{"formula": "ordered ZnS₀.₇₅Te₀.₂₅", "sg": "No. 121", "xc": "vdW-DF3-opt1", "E_form [eV/atom]": -0.74}